Calculated properties

Nd2MgCu2 (P4/mbm) by r2SCAN => bulk modulus B 59 GPa
ZrPtZn3 (P2_1/m) by r2SCAN => bulk modulus B 134 GPa
Ca2CuGe2Si (Fmmm) by r2SCAN => bulk modulus B 67 GPa
Y2AgAu2 (P4/mbm) by r2SCAN => bulk modulus B 88 GPa
Ba5AuBi2O (P4/mmm) by r²SCAN+rVV10 => bulk modulus B 34 GPa
SrAuF6 (P-1) by r2SCAN => bulk modulus B 47 GPa
AuSb2 (P-3m1) by r²SCAN+rVV10 => bulk modulus B 75 GPa
Ir2ZnGa (P4/mmm) by r2SCAN => bulk modulus B 243 GPa
Mn2Pd3Au6 (C2/m) by r2SCAN => bulk modulus B 153 GPa
Ag2MgCoF6 (P21/c) by r²SCAN+U => bulk modulus B 97 GPa
Ca2[B3O3(OH)6](OH)·3H2O (P-1) by r2SCAN => bulk modulus B 53 GPa
SrTi(BO3)2 (R-3) by r2SCAN => bulk modulus B 120 GPa
ZrAuZn11 (C2/m) by r2SCAN => bulk modulus B 112 GPa
La2YRh4As3 (P-4m2) by r2SCAN => bulk modulus B 123 GPa
MgV2Co3Sb3 (Cc) by r2SCAN => bulk modulus B 144 GPa
Sc2NiIrAl4 (Amm2) by r2SCAN => bulk modulus B 119 GPa
Rb4HfO4 (P-1) by r2SCAN => bulk modulus B 34 GPa
C3H10CuO8 (P-1) by r²SCAN+rVV10 => bulk modulus B 29 GPa
La2Zr3Si4 (P2_1/c) by r2SCAN => bulk modulus B 102 GPa
Ni2MnSe4 (C2/m) by r2SCAN => bulk modulus B 66 GPa
RbCuO2 (Cmcm) by r2SCAN => bulk modulus B 38 GPa
Mn3TeO8 (Cmc2_1) by r²SCAN+U => bulk modulus B 122 GPa
LiB5O7(OH)2 (P2_1/c) by r2SCAN => bulk modulus B 30 GPa
SrMg3Rh2 (P6/mmm) by r2SCAN => bulk modulus B 65 GPa